Simulation summary

Within r2SCAN+rVV10, AuLiCs2Cl6 in I4/mmm is found to have a density of 4.07 g/cm³, an energy above competing phases of 14 meV/atom and a cohesive energy of 3.09 eV/atom.

In4Pd5Tb in R-3m was studied in DFT (PBE), where its density equals 10.19 g/cm³, its energy above competing phases equals 18 meV/atom and its states at Fermi level equals 0.38 per eV per atom.

Within r2SCAN+rVV10, Mn5Se2S3 in R3m is found to have a volume of 22.3 Å³/atom.

Cr2CsF6 in C2 was studied in PBE+U, where its largest atomic moment equals 3.10 μB, its magnetisation equals 0.00 T and its lead of parallel spins over the best other order equals -3 meV per magnetic atom.